First-principles data

[r2SCAN with a full core hole] a-GaZnO (Ga:Zn = 5:1), O atom (neighbours Ga at 1.85 Å (which has 4 O), Ga at 1.89 Å (5 O), Ga at 2.06 Å (6 O)), melt-quench model no. 6, without defects, 1 eV smearing, energy calibration from the experimental ZnO peak position (remark: such values missed their lab check; a learned potential made the glass): O K-edge absorption threshold (taken at a cross-section of 0.25 Mb) = 532.45 eV, center of gravity of the O K-edge absorption from 528 to 548 eV = 538.57 eV, location of the 1st of 4 maxima in the O K-edge absorption cross-section = 534.2 eV, O K-edge photoabsorption peak location (no. 2 of 4) = 538.0 eV, O K-edge absorption peak energy (3rd of 4 peaks) = 541.2 eV, position of the 4th of 4 absorption peaks at the O K edge = 543.5 eV
[r2SCAN with a full core hole] InGaZnO4 quenched into the amorphous state at 3 K ps⁻¹, O atom (neighbours Ga at 1.91 Å (which has 5 O), In at 2.09 Å (6 O), Zn at 2.09 Å (5 O), In at 2.29 Å (6 O)), melt-quench model no. 5, without defects, 1 eV smearing, energy calibration from the experimental ZnO peak position (remark: such values missed their lab check; a learned potential made the glass): O K-edge absorption threshold (taken at a cross-section of 0.25 Mb) = 532.20 eV, center of gravity of the O K-edge absorption from 528 to 548 eV = 538.50 eV, location of the 1st of 3 maxima in the O K-edge absorption cross-section = 534.8 eV, O K-edge photoabsorption peak location (no. 2 of 3) = 537.5 eV, O K-edge absorption peak energy (3rd of 3 peaks) = 540.0 eV
[r2SCAN with half a core hole] amorphous In-Ga-Zn oxide (In:Ga:Zn = 3:1:2), O atom (neighbours In at 2.09 Å (which has 6 O), Zn at 2.15 Å (5 O), In at 2.21 Å (6 O), In at 2.29 Å (6 O)), defect-free, quenched sample 7, 1 eV broadening, energy scale calibrated to ZnO's measured peak (remark: such values missed their lab check; a learned potential made the glass): O K-edge absorption threshold (taken at a cross-section of 0.25 Mb) = 531.17 eV, center of gravity of the O K-edge absorption from 528 to 548 eV = 538.34 eV, location of the 1st of 3 maxima in the O K-edge absorption cross-section = 533.7 eV, O K-edge photoabsorption peak location (no. 2 of 3) = 537.5 eV, O K-edge absorption peak energy (3rd of 3 peaks) = 539.7 eV